Task: estimate the r2SCAN on HSE06 geometries result for a pair made of a Mg substitutional on B and a N monovacancy in boron nitride in F-43m, #216 (charge +1, spin 1/2, about C3v symmetry, nucleus: B with 4 N at 1.55 to 1.57 Å, 2.58 Å from the atom with the most spin, mean of 3 alike) (remark: in a test radical the isotropic part was over 25% off the all-electron value).
Answer: ¹¹B Fermi contact term A<sub>iso</sub> 3.69 MHz and axial part b of the boron-11 hyperfine tensor (where A∥ = a + 2b) 0.76 MHz

Q: What does HSE06 give for a pair made of a B substitutional on Mg and a Li substitutional on Mg in magnesia (charge -1, spin 1/2, about Cs symmetry, nucleus: B with 3 O at 1.51 to 1.58 Å, 1 Li at 2.50 Å and 2 Mg at 2.51 Å, part of the defect and with the most spin) (remark: in a test radical the isotropic part was over 25% off the all-electron value)?
A: The ¹¹B Fermi contact term A<sub>iso</sub> is 629 MHz and the axial part b of the boron-11 hyperfine tensor (where A∥ = a + 2b) is 37.8 MHz.

Q: What does HSE06 give for a pair made of a B substitutional on Al and a Sc substitutional on Al in aluminium nitride (charge +1, spin 1/2, about Cs symmetry, nucleus: B with 3 N at 1.48 to 1.53 Å, part of the defect, 2.77 Å from the atom with the most spin) (remark: in a test radical the isotropic part was over 25% off the all-electron value)?
A: The ¹¹B Fermi contact term A<sub>iso</sub> is 0.16 MHz and the axial part b of the boron-11 hyperfine tensor (where A∥ = a + 2b) is 0.68 MHz.